Calculated properties

Crystal & Space group & Functional & Result \\
\hline
Zr2Rh4Pt2B & I4/mmm & r²SCAN & bare conduction-electron plasma energy Ep 3.29 eV; lowest of the three principal unscreened plasma energies 3.17 eV; lowest plasmon frequency 21.42 eV; solar energy absorption of an opaque layer 46 %; light transmittance τv of a 10 nm layer 18 %; width of the energy range where the principal components of Re ε differ in sign 0.00 eV \\
Rh2Pt & Pnma & r²SCAN & bare conduction-electron plasma energy Ep 8.25 eV; lowest of the three principal unscreened plasma energies 7.99 eV; localised surface plasmon Q factor (−ε1/ε2) for 633 nm light 1.2; solar energy absorption of an opaque layer 17 %; light transmittance τv of a 10 nm layer 12 %; width of the energy range where the principal components of Re ε differ in sign 0.00 eV \\
Mg2IrPt & Fm-3m & r²SCAN & bare conduction-electron plasma energy Ep 7.08 eV; lowest plasmon frequency 16.22 eV; localised surface plasmon Q factor (−ε1/ε2) for 633 nm light 0.76; solar energy absorption of an opaque layer 29 %; light transmittance τv of a 10 nm layer 27 %; absorptive part ε2 of the interband dielectric function averaged from 800 to 2500 nm 24 \\
AuTiS2 & R-3m & r²SCAN & bare conduction-electron plasma energy Ep 3.73 eV; lowest of the three principal unscreened plasma energies 3.60 eV; lowest plasmon frequency 19.40 eV; interband absorption edge 0.54 eV; solar energy absorption of an opaque layer 62 %; light transmittance τv of a 10 nm layer 47 % \\
ScMgAu4Al2 & R-3m & r²SCAN & bare conduction-electron plasma energy Ep 5.96 eV; lowest of the three principal unscreened plasma energies 5.73 eV; lowest plasmon frequency 12.38 eV; localised surface plasmon Q factor (−ε1/ε2) for 633 nm light 0.79; solar energy absorption of an opaque layer 29 %; light transmittance τv of a 10 nm layer 27 % \\
MgCu2Si2 & I4/mmm & r²SCAN & bare conduction-electron plasma energy Ep 6.45 eV; lowest of the three principal unscreened plasma energies 6.32 eV; lowest plasmon frequency 16.85 eV; solar energy absorption of an opaque layer 40 %; light transmittance τv of a 10 nm layer 28 %; width of the energy range where the principal components of Re ε differ in sign 0.00 eV \\
Zr3Ti2Sn3 & P63/mcm & r²SCAN & bare conduction-electron plasma energy Ep 2.28 eV; lowest of the three principal unscreened plasma energies 1.97 eV; lowest plasmon frequency 16.10 eV; solar energy absorption of an opaque layer 48 %; light transmittance τv of a 10 nm layer 25 %; width of the energy range where the principal components of Re ε differ in sign 0.00 eV \\
ZnZrTe2 & Amm2 & r²SCAN & bare conduction-electron plasma energy Ep 1.51 eV; lowest of the three principal unscreened plasma energies 1.28 eV; lowest plasmon frequency 16.78 eV; solar energy absorption of an opaque layer 55 %; light transmittance τv of a 10 nm layer 35 %; width of the energy range where the principal components of Re ε differ in sign 0.00 eV \\
MnNi6In & P4/mmm & r²SCAN & bare conduction-electron plasma energy Ep 5.36 eV; lowest of the three principal unscreened plasma energies 5.19 eV; lowest plasmon frequency 11.59 eV; localised surface plasmon Q factor (−ε1/ε2) for 633 nm light 0.37; solar energy absorption of an opaque layer 35 %; light transmittance τv of a 10 nm layer 20 % \\
Sr2MgAu4Si3 & P-4m2 & r²SCAN & bare conduction-electron plasma energy Ep 4.98 eV; lowest of the three principal unscreened plasma energies 4.90 eV; lowest plasmon frequency 13.18 eV; localised surface plasmon Q factor (−ε1/ε2) for 633 nm light 0.07; solar energy absorption of an opaque layer 41 %; light transmittance τv of a 10 nm layer 32 % \\
PdAu4Zn3 & I4/mmm & r²SCAN & bare conduction-electron plasma energy Ep 7.05 eV; lowest of the three principal unscreened plasma energies 5.92 eV; localised surface plasmon Q factor (−ε1/ε2) for 633 nm light 1.3; solar energy absorption of an opaque layer 25 %; light transmittance τv of a 10 nm layer 34 %; width of the energy range where the principal components of Re ε differ in sign 0.00 eV \\
BaSr2In2 & P4/mbm & r²SCAN & bare conduction-electron plasma energy Ep 2.80 eV; lowest of the three principal unscreened plasma energies 2.16 eV; lowest plasmon frequency 3.30 eV; energy width of the transparent range above the plasmon 0.00 eV; localised surface plasmon Q factor (−ε1/ε2) for 633 nm light 1.1; solar energy absorption of an opaque layer 39 % \\